DFT results

[r²SCAN] Ag6 Au1 Ba2 Zn1 (C2/m, monoclinic): nearest-neighbour Ag–Zn distance = 2.59 angstrom, nearest-neighbour Ag–Au distance = 2.79 angstrom, nearest-neighbour Ba–Ag distance = 3.39 angstrom